Calculated properties

amorphous W72B18N10 (melt-quenched) was studied in PBEsol (remark: a learned potential made the glass), where its density equals 17.2 g/cm³.

Within r2SCAN+rVV10 + harmonic transition-state theory on rescaled r2SCAN geometries and vibrations, Ar migration by the interstitial mechanism in ZrSi2 in Cmcm (at rest Ar takes a site of Si and pushes that atom out, in the fastest direction, along [100], under 1 bar of Ar, as if the solution stayed dilute and no compound formed) (remark: not checked against measurements; the small cell strains the saddle, raising its energy; one saddle of the network is mostly a move of host atoms, with an assumed prefactor; reaching this path from the most stable site may cost more) is found to have a log10 of the permeability in atoms/(m s) (100 °C) of -105.6, a log10 of the permeability in atoms/(m s) (400 °C) of -51.8 and a log10 of the permeability in atoms/(m s) (800 °C) of -26.9.